DFT results

When Ni7CdC32O32 (R3, rhombohedral) is calculated with G0W0 from r2SCAN (with r2SCAN's spin-orbit coupling added), the calculated G0W0+SOC direct band gap is 4.30 eV and the calculated energy difference between the lowest direct and fundamental quasiparticle gaps (G₀W₀ including spin–orbit coupling) is 0.00 eV.